Computed values

chalcopyrite cadmium germanium diarsenide [I-42d, tetragonal], substitutional Mn impurity at the Cd site, 1 in 8 by r2SCAN -> total spin magnetic moment of the cell 5.001 μ_B, maximum local spin moment 4.281 μ_B
Zr2S [P-3m1, trigonal], (11-20)-oriented surface, 14.1 Å film by r2SCAN+SOC -> surface energy 1.7 J/m²
Ru5Co3 [P3m1], Mo substituting for Ru (site 4 of 5), 5% Mo by OFR2 -> near-Fermi-level density of states (DOS, window half-width ≈ 0.4 eV) 1.021 states/eV per atom, spin polarisation in the vicinity of the Fermi level -6.58 %, total spin magnetic moment of the cell 14.39 μ_B, maximum local spin moment 1.478 μ_B
HgZn2SSe2 [Cm] by HSE06 -> calculated VBM–CBM gap 1.0 eV
Fe6PdPt3Ni4 [P1, triclinic] by HSE06 (remark: doubtful: the cells may be in different spin or electronic states, so their differences needn't come from the stated change) -> near-Fermi-level density of states (DOS, window half-width ≈ 0.4 eV) 0.357 states/eV per atom, spin polarisation in the vicinity of the Fermi level -42.59 %, maximum local spin moment 3.353 μ_B
Ti3VSi8 [C2, monoclinic], substitutional Bi impurity at the Si site (site 5 of 6), 1 in 24 by rev-vdW-DF2 -> near-Fermi-level density of states (DOS, window half-width ≈ 0.4 eV) 0.454 states/eV per atom
Hf2ZrNbS8 [P3m1, trigonal], substitutional Cl impurity at the S site (site 1 of 8), 1 in 32 by TM -> near-Fermi-level density of states (DOS, window half-width ≈ 0.4 eV) 0.308 states/eV per atom
TiRu5Si4 [P4/mmm, tetragonal] by MACE-MPA-0 (machine-learned potential) -> V/N 13 A^3/atom